Q: What does HSE06 give for CoZrBC(100) surface [P4/nmm, tetragonal] (slab thickness = 5.0 Å) (remark: doubtful: it includes the strain energy of another functional's geometry)?
A: The surface energy is 3.15 J/m2.

Task: estimate the r²SCAN result for AlRh2Sc3(110) surface [P4/mmm, tetragonal] (slab thickness = 9.1 Å).
Answer: calculated band gap 0.00 eV

Q: What does r2SCAN+SOC give for Zn2Cu4Y(100) surface [I4/mmm, tetragonal] (slab thickness = 6.4 Å)?
A: The work function is 4.17 eV.

Q: What does PBEsol give for a neutral Ag vacancy (site 4 of 5) in Au5Ag7 [Pmm2] (36-atom cell)?
A: The density of states within about 0.4 eV of the Fermi level is 0.281 states/eV per atom.

Task: estimate the r²SCAN result for a neutral aluminum antisite on the germanium site (site 5 of 5) in AlZr4Ge7 [C2, monoclinic] (simulation box of 48 atoms).
Answer: mean outward shift of the defect site's first shell of neighbours -0.010 Å and largest shift of a host atom 0.138 Å

Task: estimate the vdW-DF2 result for barium on the potassium site in K2B2S7 [P-1, triclinic] (1 in every 8 substituted).
Answer: calculated gap between filled and empty levels 0.557 eV

Task: estimate the r2SCAN+D3(BJ)-ATM result for tin on the tantalum site in Ta2CuO6 [Immm, orthorhombic] (1 in every 8 substituted).
Answer: calculated widest gap near the Fermi level 0.846 eV and calculated gap between filled and empty levels 0.000 eV
As measured, undoped Ta2CuO6 (phase not stated) has a band gap of 2.4 eV (approximate).

Task: estimate the r²SCAN result for a neutral sodium vacancy (site 1 of 2) in CdPbNa2Cl6 [R3, rhombohedral] (simulation box of 30 atoms).
Answer: mean outward shift of the defect site's first shell of neighbours 0.081 Å and largest shift of a host atom 0.308 Å

Task: estimate the vdW-DF-C09 result for Zn4Pt5Sc(110) surface [P4/mmm, tetragonal] (slab thickness = 8.2 Å) (remark: doubtful: it includes the strain energy of another functional's geometry).
Answer: surface energy 2.12 J/m2

Q: What does rMGGAC give for chalcopyrite MgSiP2 [I-42d]?
A: The calculated band gap is 1.96 eV.
Experimentally, it has a band gap of 2.03 eV (chalcopyrite).

Q: What does MACE-MPA-0 (machine-learned potential) give for Ag2InYBa2S2Se4 [C2/m, monoclinic]?
A: The energy of formation is -1.26 eV/atom.

Task: estimate the HSE06 result for rhenium on the ruthenium site in rutile-type RuO2 (1 in every 8 substituted) (remark: doubtful: the cells may be in different spin or electronic states, so their differences needn't come from the stated change).
Answer: density of states within about 0.4 eV of the Fermi level 0.117 states/eV per atom, spin polarisation near the Fermi level 53.67 %, net spin moment of the cell 0.825 μB and largest spin moment on one atom 1.208 μB

Q: What does PET-OMat-S (machine-learned potential) give for Rh2CoFe5 [I4/mmm, tetragonal]?
A: The shear modulus (Hill average) is 75.08 GPa, the Young's modulus (Hill average) is 198.3 GPa, the highest zone-centre vibration of the computed cell is 296.5 cm⁻¹, the energy of mixing from Fe5Rh3 and Fe5Co3 in the Im-3m structure is 15.38 meV/atom, the Poisson's ratio (Hill average) is 0.321 and the longitudinal speed of sound in a polycrystal is 5.648 km/s.

Task: estimate the r2SCAN+rVV10 result for indium on the silicon site in Fe6CSi2 [P-62m, hexagonal] (1 in every 6 substituted).
Answer: density of states within about 0.4 eV of the Fermi level 0.446 states/eV per atom, spin polarisation near the Fermi level -55.84 %, net spin moment of the cell 39.3 μB and largest spin moment on one atom 2.514 μB

Q: What does SCAN+rVV10 give for Al2In3P3As2 [Imm2, orthorhombic]?
A: The calculated band gap is 1.15 eV.

Task: estimate the HSE06 result for a neutral palladium vacancy (next to 4 La and 8 Pd) in Pd6ZrLa [P4/mmm, tetragonal] (simulation box of 32 atoms).
Answer: density of states within about 0.4 eV of the Fermi level 0.162 states/eV per atom

Task: estimate the HISS result for BiSnAg [I4mm, tetragonal].
Answer: density of states within about 0.2 eV of the Fermi level 0.339 states/eV per atom

Q: What does rev-vdW-DF2 give for a neutral Te-on-S antisite (site 2 of 4) in Mo4S4SeTe3 [Cm] (24-atom cell)?
A: The calculated widest gap near the Fermi level is 0.630 eV and the calculated gap between filled and empty levels is 0.630 eV.

Q: What does HSE06 give for the (100) surface of Rb2MgCl2I2 [I4/mmm] (5.1 Å film)?
A: The ionization energy is 6.39 eV.

Task: estimate the r2SCAN+rVV10 result for cobalt on the nickel site in Al3Cu2NiIr2 [Cmm2, orthorhombic] (1 in every 4 substituted) (remark: doubtful: it includes the strain energy of another functional's geometry).
Answer: substitution energy 0.23 eV

Task: estimate the r²SCAN result for CuCo6 [C2/m, monoclinic].
Answer: bulk modulus 205 GPa

Task: estimate the HISS result for ZrGeO4 [P4/nbm].
Answer: elastic Debye temperature 634.1 K

Task: estimate the optB88-vdW result for magnesium on the titanium site (12-fold site) in Ti5Se4 [I4/m, tetragonal] (1 in every 15 substituted) (remark: doubtful: it includes the strain energy of another functional's geometry).
Answer: substitution energy 1.39 eV

Task: estimate the PBEsol result for a neutral carbon interstitial defect in In7Pd2Sc [I4/mmm, tetragonal] (supercell size: 30 atoms, reference: pure elements).
Answer: defect formation energy 1.94 eV